cubic dititanium carbide, r2SCAN lattice parameters and atomic positions; HSE06 + Boltzmann transport with a constant mean free path (remark: the same calculation in r2SCAN missed its lab check); ordinary low-field Hall coefficient R_H at 295 K (negative for electrons): -1.13 ×10⁻¹⁰ m³/C
Ga-doped SiGe (F-43m, 7.3×10²⁰ cm⁻³, 3.12% of Si sites substituted), non-SOC calculation, ordered alloy host at its undoped r2SCAN lattice constants, periodic neutral impurity array; TASK on r2SCAN geometries (remark: the same calculation in HSE06 missed its lab check); theoretical band gap change of the undoped host at the same hole concentration in a jellium background: 0.018 eV; hole optical effective mass (undoped host, same hole concentration, jellium background): 0.294 m0; unscreened plasma energy of the undoped host at the same hole concentration with a jellium background: 1.85 eV
Ru(0001) surface reaction AlH2(N(CH3)3) → AlH2 + N(CH3)3 (all species adsorbed); rev-vdW-DF2 (remark: this method missed its lab check); activation energy (E_a) relative to the adsorbed reactant state: 1.34 eV
clean (100) surface of TiN, reaction pyrrole → NC4H4* + H* (by N-H scission, with the H going to the surface's N), 1.16 nm² supercell; RPBE//r2SCAN+rVV10 (remark: r2SCAN+rVV10 missed its lab check on barriers); activation energy E_a referenced to the adsorbed state: 0.69 eV; TS energy relative to separated reactants: 0.94 eV
gaseous InMe2(NiPr2), name: (diisopropylamido)dimethylindium; ωB97M-V without VV10//ωB97X-D3(BJ) (remark: not checked against measurements); static isotropic electronic polarizability α_iso: 21.8 Å^3
the reaction SiCl3N(C(CH3)(NCH3))(CH3)* → Me-amd* + SiCl3* on Ni-terminated δ-Ni2Si(100) (axes b < a < c), Me-amd: N,N'-dimethylacetamidinate; rev-vdW-DF2 (remark: not checked against measurements; a lower, chelated state may have been missed); ΔE_rxn (species adsorbed separately): -1.07 eV
gas-phase dissociation HfCp2Br⁺ → HfCp2 + Br⁺; ωB97M-V//ωB97X-D3(BJ) (remark: not checked against measurements; a ground state's spin is unsure); dissociation energy D_0: 10.61 eV
WAl5 (space group #182), (10-11) face, outer planes as cut: W/Al/W/Al at depths of 0.0/0.3/0.6/0.9 Å; RPBE//rev-vdW-DF2 (remark: not checked against measurements); work function Φ: 3.82 eV
the gas-phase dissociative electron attachment e⁻ + ZrH2Cl → ZrH2⁻ + Cl; r2SCAN-D4//ωB97X-D3(BJ) (remark: not checked against measurements; a structure keeps a stray imaginary mode); thermochemical threshold at 0 K: 4.66 eV
aqueous Si–N cleavage in a silicon nitride cluster model (ring Si(NH2)2NH(SiH2NH)2, site Si(NH2)2-NH, etchant H3PO4), 3 additional explicit water molecules, 1 M etchant, associative mechanism; r2SCAN-D4/SMD//B3LYP-D4 (remark: this method missed its lab check; in ωB97M-V/SMD it lies below a neighboring minimum, so is no barrier from that side); ΔG(separated reactants → TS2) at 25 °C (H transfer): -30.1 kJ/mol
aqueous half-reaction [CeCl2(H2O)6]²⁺ + H2O + e⁻ ⇌ [CeCl2(H2O)7]⁺; r2SCAN-D4/SMD//B3LYP-D4 with no outer waters and a literature proton hydration energy (remark: the same calculation in ωB97M-V/SMD missed its lab check; the method's mean absolute error on like measurements is 0.26 V; Ce's f orbital was held fixed, which can move it by several kJ/mol); standard electrode potential relative to the standard hydrogen electrode (SHE): 1.09 V
monoclinic hafnium oxide, nitrogen-aluminum pair (N_O–Al_Hf), charge -1, spin 1/2, on the O site with 3 Hf at a mean 2.08 Å, about C1 symmetry, nucleus: Hf with 6 O at 2.04 to 2.27 Å and 1 N at 2.20 Å, 2.2 Å from the atom with the most spin; DD-PBE0 on HSE06 geometries (remark: this charge is never the stable one); ∫(ρ↑ − ρ↓) dV over the atom's Voronoi cell: -0.005 electrons
sublimation Sm(C2H12B2N)3(s) → Sm(C2H12B2N)3(g) (C2H12B2N has SMILES [BH3-][N+]([BH3-])(C)C), polymeric chains, space group P21/c, 4 formula units in the primitive cell; r2SCAN+rVV10//rev-vdW-DF2 (remark: the same calculation in rev-vdW-DF2 missed its lab check on differences between like compounds); energy of sublimation in the static-lattice approximation: 132.9 kJ/mol; estimated sublimation enthalpy ΔH_sub at 298 K (static ΔE_sub − 2RT): 128.0 kJ/mol
a free-standing (010) film of 6 cation layers cut from monoclinic (P21/c) ZrO2, with 1 × (O added as a peroxide) on each face per 27 Å² cell; r2SCAN+rVV10 (remark: not checked against measurements); surface energy (mean of both faces, relative to the crystal and free O2 at 0 K): 1.49 J m⁻²; ΔE vs. bulk m-phase (P21/c) and free O2 at 0 K: 416.4 meV per cation; chemisorption energy per O from O2 as a peroxo species on the bare film (negative when favoured): -0.181 eV; absolute value of the vacuum-level discontinuity across the film: 0.00 eV; shift in bulk-based ionization potential from the bare-slab value (averaged over both surfaces): 0.02 eV
amorphous Si3N4 surface with 4.3 NH2 and 4.3 NH groups per nm², Br atom (no bond to the surface; accepting 3 H bonds from N) of reacted HBr (split into Br (with no bond to the surface) and H (on N)), surface concentration Γ = 0.86 nm⁻²; PBEsol ΔSCF on r2SCAN+rVV10 geometries (remark: its lab check passed, but had no case like this; one small patch, and a learned potential made the glass; the surface is metastable, as it has a lower form; other products may be lower); binding energy E_b of the bromine 3d5/2 level with respect to the vacuum level of the surface without adsorbates (calibrated to one measured line): 71.49 eV
SiO2 on 3C-SiC(001), model's 65 Si atoms bonded to four C in the 3C-SiC in a stack; PBEsol on HSE06 geometries (remark: atoms' shifts narrowly missed their lab check; one small model of the interface; the frozen core made Si's shifts 12% too large in test molecules); mean initial-state Si 2p binding-energy shift (relative to the mean line inside the 3C-SiC): 0.01 eV; lowest initial-state Si 2p binding-energy shift (relative to the mean line inside the 3C-SiC): -0.22 eV; highest initial-state Si 2p binding-energy shift (relative to the mean line inside the 3C-SiC): 0.25 eV
a shorted capacitor of wurtzite AlN (0001) between Pt(110) electrodes, 8 cation planes thick, fcc Pt strained to fit the film, abrupt single-domain model; TASK on r2SCAN+rVV10 geometries (remark: the same calculation in HSE06 missed its lab check; an electrode reconstructed); electron SBH at the interface on the tail side of the polarization vector: 4.48 eV; electron SBH at the interface on the head side of the polarization vector: 4.33 eV; p-type Schottky barrier with polarisation pointing away from the interface: 1.52 eV; hole Schottky barrier height with polarization pointing toward the interface: 1.68 eV
O₂Si≡Si• centre near the SiO2/Si(001) interface, model 2, 0.9 Å into the amorphous SiO2 from interface 1, total charge 0, reaction: Si• + HF → Si-F + H; r²SCAN (remark: one path at one site in one model; the released atom ends up bonded, not free; an end point may not be fully relaxed; not checked against measurements); energy of the initial state with respect to the neutral dangling bond plus free HF: -0.31 eV; ΔE_rxn (separated reactants → separated products): -0.55 eV
near-interface O vacancy in Si4O5N2/Si(001), layer: amorphous Si4O5N2, distance from interface 2: 3.4 Å, bonded atoms: 2 Si; r²SCAN (remark: one site in one model; one charge is only metastable; the same calculation in HSE06 missed its lab check); energy of the +2/+1 charge transition level above the valence-band maximum of silicon: -0.32 eV; energy of the +2/0 charge transition level above the valence-band maximum of silicon: -0.88 eV; energy of the +1/0 charge transition level above the valence-band maximum of silicon: -1.45 eV
CoSi2(111) without adsorbates, its outer trilayer consisting of one Co plane between two Si planes, Al atom (in C2H5Al; bonded to C, and to 3 Si and 3 Co of the surface) of reacted AlEt3 (split into C2H5Al (on Co and Si) and 2 × C2H5 (on Si)), surface concentration Γ = 0.91 nm⁻²; PBEsol ΔSCF on r2SCAN+rVV10 geometries (remark: its lab check passed, but had no case like this; its calibration, in a metal, may not carry over; other products may be lower); Fermi-referenced Al 2p3/2 XPS binding energy calibrated to a single measured peak: 72.58 eV
dimer-reconstructed Si(100)-(2×1) surface with each dimer atom capped by one H, etch step (*Si)2(*SiH)SiH + Cl2(g) → (*Si)(*SiH)SiHCl + *SiCl (Cl2 breaking the Si-Si back bond), 1.18 nm² surface cell; r2SCAN+rVV10 (remark: this method missed its lab check on barriers; a lower path may exist; other bonds change too; the saddle covers only part of the step); activation energy E_a, referenced to the adsorbed state: 0.46 eV; TS energy relative to separated reactants: 0.20 eV; energy barrier for the back reaction: 2.35 eV; max_(i<j) (E_j − E_i) along the reaction path: 0.46 eV
(21-30)-oriented 180° domain wall in ZnS with the wurtzite structure, IDB* model, kink interval 2½ cells, step mechanism: kink motion, biaxial strain (in the plane perpendicular to the polarization axis): +4%; r2SCAN+rVV10 (remark: not checked against measurements); σ_DW: 136.6 mJ/m²; domain-wall sideways-motion barrier per unit area (entire wall advancing one step): 69.0 mJ/m²; field needed to eliminate the energy barrier to moving the whole wall at 0 K: 18 MV/cm; ΔP across the domain wall: 116.5 μC/cm2
α-cristobalite SiO2(101) with 4.9 single silanols per nm², band of the torsion of OH bonded to Si (mixed with the bend of OH bonded to Hf; 2 modes per cell) at the reacting site after the step Hf-O-H* + SiCl4 → Hf-O-SiCl3* + HCl (earlier: HfCl4 binds at O-H and loses Cl as HCl, then H2O replaces the grafted group's Cl with OH, releasing HCl (three times)), 1.6 nm² cell; r2SCAN+rVV10 (remark: such values missed their lab check in r2SCAN+rVV10; the product may have lower forms); intensity-weighted mean harmonic frequency: 780 1/cm; ω_harm (D in place of H): 547 1/cm
bulk solid phase of InF3 (space group R-3c), etch reaction InF3(s) + C2H6(g) → InF2(C2H5)(g) + HF(g); HSE06-D3(BJ)//r2SCAN+rVV10 (remark: only r2SCAN+rVV10 has a lab check's verdict); energy change of the overall reaction per etched atom: 3.66 eV